Computed values

HSE06 hybrid DFT predicts that VS2 in I-4m2 has a computed band gap of 0.00 eV.
r2SCAN meta-GGA gives beta-KSiH3 a density of 1.46 g/cm³, an energy above competing phases of 38 meV/atom and a cohesive energy of 2.69 eV/atom.
G₀W₀@r2SCAN (with r2SCAN's spin-orbit coupling added) gives CsAlO2 in Fd-3m a computed least direct gap by G0W0 with spin-orbit coupling of 7.45 eV and a computed excess of the least direct gap over the band gap by G0W0 with spin-orbit coupling of 0.00 eV.
r2SCAN meta-GGA gives InGa3O6 in Cm (temperature: 300, carriers: electrons, doping: 19) a ratio of the best axis's peak power factor with electrons at 300 K by AMSET to the worst axis's at that doping of 1.0, a peak figure of merit with electrons at 300 K for an assumed lattice of 0.09, an electrons' deformation potential of 6.4 eV, an electronic permittivity, as AMSET was given it of 3.9, a static permittivity, as AMSET was given it of 10.9 and a polar phonon's effective energy of 61 meV.